First-principles data

## NiScSb (F-43m), at the lattice parameters of ScPtSb
GGA-PBEsol results
softest optical mode frequency at q = 0 (negative if unstable): 157.0 1/cm

## α-gallium(III) nitride
GFN1-xTB (tight binding) results
softest optical mode frequency at q = 0 (negative if unstable): 97.04 1/cm

## NiPt3GeSi3 (Pm)
MACE-MPA-0 (machine-learned potential) results
softest optical mode frequency at q = 0 (negative if unstable): 49.02 1/cm

## SnNbS4 (P-3m1), at the lattice parameters of TiSnS4
PBE+D3(BJ) results
softest optical mode frequency at q = 0 (negative if unstable): 36.58 1/cm

## cesium hexafluorostannate(IV) (Fm-3m)
r2SCAN+D3(BJ)-ATM results
softest optical mode frequency at q = 0 (negative if unstable): 62.28 1/cm
⟨ε_∞⟩: 2.060
directionally averaged long-wavelength refractive index: 1.435
birefringence Δn (n_e − n_o): 0.000

## MgAgCsSe2 (P-4m2)
PET-OMat-S+D3(BJ) (machine-learned potential) results
softest optical mode frequency at q = 0 (negative if unstable): -60.76 1/cm

## ferroelectric LN
MACE-MPA-0 (machine-learned potential) results
softest optical mode frequency at q = 0 (negative if unstable): 128.9 1/cm

## ordered In0.5Ga0.5Te (I4/mcm), +1.2% equibiaxial strain in (001)
GGA-PBEsol results
softest optical mode frequency at q = 0 (negative if unstable): -35.71 1/cm

## fluorite-type platinum dialuminide
GGA-PBEsol results
softest optical mode frequency at q = 0 (negative if unstable): 238.7 1/cm

## zinc-blende gallium(III) antimonide (F-43m), +4.5% equibiaxial strain in (001)
GGA-PBEsol results
softest optical mode frequency at q = 0 (negative if unstable): 206.5 1/cm

## AgAuMg2 (Fm-3m)
r2SCAN meta-GGA results
softest optical mode frequency at q = 0 (negative if unstable): 77.97 1/cm

## ZnCd2O3 (P-6m2)
SevenNet-0 (machine-learned potential) results
softest optical mode frequency at q = 0 (negative if unstable): 53.01 1/cm